Computed values

Task: estimate the r2SCAN, averaged at 300 K, over all directions result for Al1 Au1 Cd2 S4 (No. 121).
Answer: mean hole mass 2.27 mₑ